First-principles data

Within MS0, ordered Ba₀.₅Sr₀.₅Cl₂ in P4/mmm is found to have an energy of mixing from SrCl2 and BaCl2 in the Fm-3m structure of 7.833 meV/atom.